First-principles data

rev-vdW-DF2 with HSE06 band edges gives potassium at the cadmium position in CdTe (cadmium(II) telluride) (chemical potentials referenced to the elemental phases) (remark: not checked against measurements) a formation energy with Fermi level in mid gap of 0.26 eV and a most stable charge with Fermi level in mid gap of -1 e.